First-principles data

HSE06 on r2SCAN geometries gives CdTe (F-43m) with Cl on 3.12% of the Te sites (4.5×10²⁰ cm⁻³) (periodic array of neutral dopants, at the undoped r2SCAN+rVV10 lattice, no spin-orbit coupling) (remark: this method missed its lab check) a computed ΔE_g on doping (host-like band edges) of -0.115 eV.
G0W0@ωB97X-D3(BJ)//ωB97X-D3(BJ) predicts that gaseous SbH2(OEt) (name: ethoxodihydridoantimony) (remark: not checked against measurements) has an electron binding energy of occupied level 8, numbered downward from the highest with degenerate levels taken together of 15.5 eV, an electron binding energy of occupied level 9, numbered downward from the highest with degenerate levels taken together of 16.1 eV, an electron binding energy of occupied level 10, numbered downward from the highest with degenerate levels taken together of 18.7 eV, an electron binding energy of occupied level 11, numbered downward from the highest with degenerate levels taken together of 20.2 eV, an electron binding energy of occupied level 12, numbered downward from the highest with degenerate levels taken together of 24.0 eV and an electron binding energy of occupied level 13, numbered downward from the highest with degenerate levels taken together of 30.3 eV.
HSE06 gives an Au_Sn center in rutile O₂Sn [P4₂/mnm] (charge -1, spin 1, about D2h symmetry, nucleus: Sn with 6 O at 2.02 to 2.07 Å, 3.72 Å from the atom with the most spin, mean of 4 alike) (remark: the ground state is unsure; the isotropic part lacks core polarization) a Fermi contact term of the ¹¹⁹Sn hyperfine interaction of -16.7 MHz and a ¹¹⁹Sn dipolar hyperfine coupling T (A∥ = a_iso + 2T) of -2.75 MHz.
ωB97M-V/C-PCM//B3LYP-D4 gives the aqueous cleavage of the Si-P bond of SiH2(OH)-PH2 (a cluster model of phosphorus-doped silicon) by water (helped by H3PO4) (3 further explicit waters, etchant at 1 mol/L, associative path) (remark: this method missed its lab check) a complexation free energy at 25 °C (reactant complex minus separated reactants) of 18.7 kJ/mol, a ΔG_TS1 relative to infinitely separated reactants (transfer of 2 H), 25 °C of 83.3 kJ/mol, a free energy of INT1 (bond still intact) relative to isolated reactants at 25 °C of 59.3 kJ/mol, a G(TS2) − ΣG(isolated reactants) for the Si–O bond-forming step at 25 °C of 82.0 kJ/mol, a free energy of intermediate 2 (an adduct) with respect to the isolated reactants at 25 °C of 44.2 kJ/mol and a free energy of the product complex with respect to the isolated reactants at 25 °C of -57.9 kJ/mol.
TASK on r2SCAN geometries predicts that MgZnO2 (Pmc21) with Ce on 6.25% of the Mg sites (1.3×10²¹ cm⁻³) (ordered alloy, periodic array of neutral dopants, at the undoped r2SCAN lattice, no spin-orbit coupling) (remark: not checked against measurements; one dopant per cell can't show mixed charge states) has a number of free electrons per dopant atom of 1.
r2SCAN with semicore states gives an O atom (bonded to 2 Ga and 1 Zn at 1.86 to 1.93 Å) in a-Ga-Zn-O (cation ratio Ga:Zn = 1:1) (defect-free quenched configuration #7) (remark: such values missed their lab check; a learned potential made the glass) a ¹⁷O quadrupole coupling constant (C_Q) of 4.94 MHz.
r2SCAN+rVV10 gives CO adsorbed on α-cristobalite SiO2(101) with 4.9 Si-H per nm² (coverage 0.61 per nm², intact) a net Bader charge of the adsorbate of 0.00 e and a vacuum-level change caused by the adsorbate of -0.02 eV.
RPBE//rev-vdW-DF2 predicts that CH₃C(CH)C(CH₂)CH₃(ads) on RuAl(110) with Al/Ru termination (remark: the same calculation in rev-vdW-DF2 missed its lab check) has a formation energy relative to CH₄(g) and H₂(g) of 6.35 eV.